DFT results

r2SCAN+rVV10 run on Sr(OH)2 (Pnma) finished: total magnetic moment per atom = 0.00 μB per atom
HSEsol run on Al4AsP3 (I-42m) finished: total magnetic moment per atom = 0.00 μB per atom